crystal & theory & nearest surface Ru distance from adsorbate Al [Å] & shortest adsorbate-surface Al-Al bond length [Å] & nearest surface Ru distance from adsorbate N [Å] & length of the Al–N bond in the adsorbed state [Å] & longest C–N bond in the adsorbed species [Å] & length of the Al–F bond in the adsorbed state [Å] \\
\hline
Al/Ru-terminated RuAl(110) surface with adsorbed Al(N(CH$_{3}$)$_{2}$)2F & rev-vdW-DF2 & 2.63 & 2.76 & 2.28 & 1.89 & 1.48 & 1.69 \\